{"compound": "the reaction COH* → OH* + C* on Ru(10-11)", "method": "rev-vdW-DF2", "remark": "this method missed its lab check", "reaction barrier measured from the adsorbed reactant [eV]": 1.01}
{"compound": "CH3CH2CH2CH3(ads) → CH3CH2CH2CH2(ads) + H(ads) on IrAl(110) with mixed Al/Ir termination", "method": "harmonic transition-state theory on optB88-vdW//rev-vdW-DF2", "remark": "the same calculation in rev-vdW-DF2 missed its lab check on barriers", "log10 k_fwd (s⁻¹) at 200 °C": 4.9, "log10 k_fwd (s⁻¹) at 300 °C": 6.1, "log10 k_fwd (s⁻¹) at 400 °C": 7.0, "log10(k_rev/s⁻¹) at 300 °C, per site at unit coverages": 5.8, "log10 of the reaction probability per incident gas molecule at 300 °C": -5.3}
{"compound": "low-density amorphous InGaZnO4 (5.53 g/cm³)", "system": "Zn atom (bonded to 4 O at 1.90 to 2.04 Å), defect-free, melt-quenched sample 1", "method": "r2SCAN with semicore states", "remark": "such values missed their lab check; a learned potential made the glass", "⁶⁷Zn C_Q [MHz]": -20.6}
{"compound": "gas-phase oxidative addition Pt(CH3)2(cod) + CH3OH → PtH(CH3O)(CH3)2(cod)", "system": "cod: 1,5-cyclooctadiene", "method": "PW6B95-D3(BJ)//ωB97X-D3(BJ)", "remark": "the same calculation in ωB97M-V missed its lab check on activation energies; part of the path wasn't followed, so the barrier may be higher", "activation enthalpy ΔH‡ at 298 K for the singlet pathway from isolated reactants [kJ mol⁻¹]": 187.7}